Calculated properties

compound, space group, theory, electron density of states mass [m_e], effective density of conduction states at 300 K [per cm³], distance to the next conduction band [eV], hole mass [m_e], hole density of states mass [m_e], effective density of valence states at 300 K [per cm³]
BaCaSn2O6, No. 31, r²SCAN, 0.34, 5e+18, 2.74, 3.7, 8.3, 6e+20